Crystal  Space group  Case  Method  Remark  ΔE_sub [eV]
HgZnTe2  P1  Cd substituting for Zn (site 1 of 3), 1 in 6  TM  doubtful: it includes the strain energy of another functional's geometry  0.04
Pt5GaBi  P4/mmm  Ag substituting for Bi, 1 in 4  PET-OMat-S (machine-learned potential)  -  1.05
Ba3La4O9  R3  P substituting for O (site 3 of 3), 1 in 18  PBEsol+D3(BJ)  doubtful: it includes the strain energy of another functional's geometry  5.49
VRuGa  I4mm  Mn substituting for V, 1 in 9  MACE-MPA-0 (machine-learned potential)  -  0.18
triclinic MnSb₂S₄  P1̄  S-site Br (Br_S) (site 2 of 4), substitution level 1/16  r2SCAN  not the ground state; doubtful: it includes the strain energy of another functional's geometry  0.65
monoclinic GeSiCSn  Cm  Ge-site In (In_Ge) (site 1 of 3), substitution level 1/6  mBEEF  doubtful: it includes the strain energy of another functional's geometry  1.48
haydeeite (MgH₆Cu₃O₆Cl₂)  -  O-site P (P_O), substitution level 1/18  r2SCAN+D4  doubtful: it includes the strain energy of another functional's geometry  4.68
monoclinic Ag₅Cu₄  C2/m  Ag-site Ni (Ni_Ag) (site 2 of 3), substitution level 1/20  PET-OMat-S (machine-learned potential)  -  0.38
orthorhombic AuCu₂Zn  Pmm2  Zn-site In (In_Zn), substitution level 1/8  r2SCAN  -  0.44
δ-Al₃Ni₂  -  Ni-site Li (Li_Ni), substitution level 1/12  SevenNet-l3i5 (machine-learned potential)  -  1.48
wolframite-type MgMoO4  P2/c  Cr substituting for Mo, 1 in 4  r2SCAN  -  2.48
Nb5Te4  I4/m  Ta substituting for Nb (12-fold site), 1 in 15  PET-MAD-S 1.6 (machine-learned potential)  -  0.15
tetragonal NbCrPt₆  P4/mmm  Cr-site vanadium, substitution level 1/4  PBEsol  -  -0.67
triclinic Fe₅Pt₄Ni₄  P1̄  Fe-site Co (Co_Fe) (next to 4 Fe, 3 Ni and 5 Pt), substitution level 1/10  PET-OMat-S (machine-learned potential)  -  0.02
ScInTe3  Cc  Bi substituting for Te (next to 1 In and 2 Sc), 1 in 18  r2SCAN+rVV10  -  1.94
triclinic VNb₄O₁₂  P1  Nb-site Mo (Mo_Nb) (site 2 of 4), substitution level 1/8  r2SCAN+D3(BJ)-ATM  -  3.17
hexagonal perovskite BaNiO₃  -  Ni-site Cu (Cu_Ni), substitution level 1/6  r2SCAN  -  2.41
monoclinic MgCu₂SiS₃Se  Cm  S-site O (O_S) (site 1 of 2), substitution level 1/15  BEEF-vdW  doubtful: it includes the strain energy of another functional's geometry  -1.95
Te  Pm-3m  In substituting for Te, 1 in 64  PBEsol  doubtful  -0.46
braggite (PdPt₃S₄)  -  S-site As (As_S), substitution level 1/16  HSE06  doubtful: it includes the strain energy of another functional's geometry  1.39
Sc2ZrS3  P63/mmc  Mo substituting for Zr, 1 in 6  r2SCAN  -  3.01
rhombohedral Zr₂Ti₂VC₅  R3̄m  C-site P (P_C) (next to 3 Ti and 3 Zr), substitution level 1/20  PBEsol  -  0.51
kesterite Cu₂ZnGeTe₄  -  Ge-site In (In_Ge), substitution level 1/5  PET-OMAD-S (machine-learned potential)  -  -0.63
triclinic Fe₃Al₂Si₃  P1̄  Si-site Sb (Sb_Si) (6-fold site), substitution level 1/12  SevenNet-l3i5 (machine-learned potential)  -  1.30
tetragonal IrAgCu₆  P4/mmm  Ag-site Cd (Cd_Ag), substitution level 1/4  PBEsol  -  -0.18
tetragonal NbPd₁₂Sn₃  P4/mmm  Sn-site As (As_Sn) (site 2 of 2), substitution level 1/6  PBEsol  -  1.46
α-GeSe  Pnma  Co substituting for Ge, 1 in 16  r2SCAN  doubtful: it includes the strain energy of another functional's geometry  0.64
tetragonal TiMoCu  P4/nmm  Ti-site Ta (Ta_Ti), substitution level 1/8  MACE-MPA-0 (machine-learned potential)  -  0.44
monoclinic W₃O₈  P2/c  W-site Ta (Ta_W) (site 1 of 2), substitution level 1/12  r2SCAN  -  -3.10
orthorhombic CdZn₄S₂Se₃  Imm2  S-site I (I_S) (next to 4 Zn), substitution level 1/6  HSE06  doubtful: it includes the strain energy of another functional's geometry  2.41
Bi2Ge3O9  P63/m  Ga substituting for Ge, 1 in 6  LDA  doubtful: it includes the strain energy of another functional's geometry  1.45
triclinic Ca₅Pd₂  P1̄  Ca-site Ta (Ta_Ca) (4-fold site), substitution level 1/20  HSE06  -  2.58